{"formula": "Cs2PbO3 (cesium lead oxide)", "sg": "Cmc21, No. 36", "case": "2 GPa", "xc": "TPSS", "atomic volume [A^3/atom]": 22.2}
{"formula": "GaAlN2 (gallium aluminum nitride)", "sg": "P3m1, No. 156", "case": "biaxially strained by -1% in the (0001) plane", "xc": "PBE", "direction-averaged hole mass m_h (harmonic mean) [m₀]": 0.673, "elastic strain energy [meV/atom]": 3.127, "mean in-plane normal stress in the tension-positive convention [GPa]": -4.411}